Calculated properties

* Cu8Ga7OsO16 [P1]: hybrid DFT (HSE06) computed least direct gap 1.00 eV
* In2BiP [I-42d]: HSE06+D3 net moment 0.00 μB per atom
* Na2MnS2O8 [C2/c, monoclinic], (11-1) slab: r²SCAN+U surface energy 0.42 J/m²
* Zr3Ge2 [P4/mbm, tetragonal]: r²SCAN+rVV10 density 7.20 g/cm³, energy above competing phases -5 meV/atom, cohesive energy 6.13 eV/atom, states at Fermi level 0.76 per eV per atom
* Sr24V15O64As [R3m, rhombohedral]: DFT (r2SCAN) volume 14.1 Å³ per atom
* BaLiN [Pnma, orthorhombic]: DFT (r2SCAN) volume 18.6 Å³ per atom
* quaternary Heusler SnNiCoMn, double counting: fixed, kelvin: 600: r²SCAN+DMFT at 600 K with a fixed double counting, paramagnetic paramagnet's gap by DMFT 0.0 eV, paramagnet's largest lasting local moment along one axis by DMFT 3.57 μB, largest instantaneous local moment along one axis by DMFT 3.72 μB
* ZrBaTeO6 [P-31c, trigonal]: DFT (r2SCAN) density 5.16 g/cm³, energy above competing phases 11 meV/atom, cohesive energy 5.53 eV/atom